[LDA] Mo2Re in Fmmm (remark: doubtful: it includes the strain energy of another functional's geometry): ΔE_f = 0.08 eV per atom
[PBE] TiMoSi2 in Pmn21, neutral Mo-on-Ti antisite, 32-atom cell: average outward displacement of the defect's nearest neighbors = -0.011 Å, largest atomic shift in the host crystal = 0.048 Å
[PBE] Pb3S4SeSn2 in Cm: a-axis length = 7.323 Å, length of lattice vector b = 4.238 Å, cell length c = 17.49 Å
[RPBE] Al6As5P in P31m: average electronic part of the relative permittivity = 9.029